According to LDA, tetragonal Hf₂CS₂ [#139] (remark: doubtful) has a density of electronic states g(E) within roughly 0.2 eV on either side of the Fermi level of 0.090 states/eV per atom. According to LDA, rhombohedral LuSnPBr [#160] (uniaxial strain ∥ [0001]: +0.75%) has a density of electronic states g(E) within roughly 0.2 eV on either side of the Fermi level of 0.623 states/eV per atom and a mean Fermi speed of 2.360 10⁵ m/s. At the PBE level, rhombohedral CaAg₄Sb₂ [#166] (fixed CaAg₄Bi₂ cell) shows a density of electronic states g(E) within roughly 0.2 eV on either side of the Fermi level of 0.130 states/eV per atom. At the PW91 level, trigonal W₂N [#162] (remark: doubtful) shows a density of electronic states g(E) within roughly 0.2 eV on either side of the Fermi level of 0.518 states/eV per atom. According to PBE, rhombohedral VTaC₂ [#166] ((0001) in-plane biaxial strain of +1%, no out-of-plane cell relaxation) has a density of electronic states g(E) within roughly 0.2 eV on either side of the Fermi level of 0.438 states/eV per atom, a mean Fermi speed of 4.676 10⁵ m/s, a strain energy of 4.524 meV per atom and a half-trace of the in-plane stress tensor (compression negative) of 7.166 GPa. According to RPBE, hexagonal LiAg₂ [#189] (remark: doubtful: the k-mesh, or the interpolation on it, may be too coarse) has a density of electronic states g(E) within roughly 0.2 eV on either side of the Fermi level of 0.252 states/eV per atom. At the WC level, orthorhombic NiAuSn₈ [#21] shows a density of electronic states g(E) within roughly 0.2 eV on either side of the Fermi level of 0.391 states/eV per atom. According to PBEsol, monoclinic VFeB₈ [#10] has a density of electronic states g(E) within roughly 0.2 eV on either side of the Fermi level of 0.262 states/eV per atom, a spin polarisation in the vicinity of the Fermi level of -23.08 % and a largest local spin magnetic moment μ_spin of 0.185 μB. At the PBEsol level, tetragonal Sr₂TiNbO₆ [#123] shows a density of electronic states g(E) within roughly 0.2 eV on either side of the Fermi level of 0.198 states/eV per atom. According to LAK, monoclinic MnFe₃Ni₄ [#10] ((001) biaxial strain, ε = +1.5%) has a density of electronic states g(E) within roughly 0.2 eV on either side of the Fermi level of 0.521 states/eV per atom, a spin polarisation in the vicinity of the Fermi level of -51.58 % and a largest local spin magnetic moment μ_spin of 3.532 μB. According to LDA, rhombohedral CoNi₃Si₄ [#146] has a density of electronic states g(E) within roughly 0.2 eV on either side of the Fermi level of 0.318 states/eV per atom. According to LDA, orthorhombic MnFePtPd₅ [#47] (fixed MnFePtNi₅ cell) has a density of electronic states g(E) within roughly 0.2 eV on either side of the Fermi level of 0.733 states/eV per atom, a spin polarisation in the vicinity of the Fermi level of 0.19 % and a largest local spin magnetic moment μ_spin of 3.359 μB. At the PBEsol level, L12 NiPt₃ [#221] shows a density of electronic states g(E) within roughly 0.2 eV on either side of the Fermi level of 1.585 states/eV per atom, a mean Fermi speed of 3.148 10⁵ m/s, a spin polarisation in the vicinity of the Fermi level of -39.91 %, a shear modulus (VRH average) of 97.65 GPa, an E_Hill of 261.6 GPa and an elastic stiffness constant C11 of 366.8 GPa. At the LDA level, AuAg2In3 [Amm2] (-2% uniaxial strain along [100]) shows a density of electronic states g(E) within roughly 0.2 eV on either side of the Fermi level of 0.299 states/eV per atom, a strain energy of 1.644 meV per atom and a tension-positive uniaxial stress of -1.295 GPa. At the PBE level, rhombohedral ZrMoN₂ [#166] (uniaxial strain ∥ [11̄00]: +4.5%) shows a density of electronic states g(E) within roughly 0.2 eV on either side of the Fermi level of 0.629 states/eV per atom, a mean Fermi speed of 3.699 10⁵ m/s, a strain energy of 13.60 meV per atom and a tension-positive uniaxial stress of 7.371 GPa. At the r2SCAN level, TiMoN2 [R-3m] shows a density of electronic states g(E) within roughly 0.2 eV on either side of the Fermi level of 0.513 states/eV per atom and a mean Fermi speed of 5.379 10⁵ m/s.